aluminum nitride, pair made of Ca at the Al position and a H interstitial defect (Ca_Al–H_i), charge 0, Cs symmetry, local vibrational mode: the 2nd highest of 3, a bend or wag of H across its bond to N by r²SCAN -> fractional contribution of the defect's hydrogen atom to the kinetic energy of the mode 0.90, fraction of the mode's kinetic energy on one N atom 1.02 Å from the defect H atom 0.03, angle between the c axis and the displacement of the defect H atom 19 degrees
zinc oxide, pair made of Si at the Zn position and a Zn monovacancy (Si_Zn–V_Zn), charge 0, C1 symmetry, local vibrational mode: the 3rd highest of 5 found about its light atoms by r²SCAN (remark: further local modes may be missing) -> fractional contribution of the defect's silicon atom to the kinetic energy of the mode 0.43, proportion of the vibrational mode's kinetic energy carried by an O neighbour 1.67 Å away from the Si of the defect (greater share of 2 such neighbours) 0.28, kinetic energy distribution (KED) fraction for the more weakly contributing of 2 O atoms located 1.67 Å from the defect Si 0.24, angle between the c axis and the displacement of the defect Si atom 45 degrees